Calculated properties

4H-silicon carbide in P6_3mc, defect pair of the oxygen interstitial and interstitial carbon, 4H polytype, charge -1, Cs symmetry
functional: DFT-r2SCAN
bond length C-C (at the defect): 1.406 Å
bond length O-C (at the defect): 1.429 Å
net spin moment: 1 μB